{"compound": "tetragonal NaAlS2", "space_group": "I-42d", "method": "derived from diffusion Monte Carlo on cohesion (with LDA's fixed nodes) and from the RPA on formation and cohesion (on r2SCAN's orbitals)", "shortfall of the RPA's cohesive energy [eV per atom]": 0.17}
{"compound": "Sr3Ni2H9", "space_group": "I4/mmm", "method": "r²SCAN", "formation energy [eV per atom]": -0.48}
{"compound": "monoclinic BeAl2SiN4", "space_group": "Pc", "method": "HSE", "computed least direct gap [eV]": 6.51}
{"compound": "Cs2MnF5", "space_group": "P4/mmm", "method": "r2SCAN+U", "largest atomic moment [μB]": 3.29, "magnetisation [T]": 0.00, "lead of parallel spins over the best other order [meV per magnetic atom]": -38}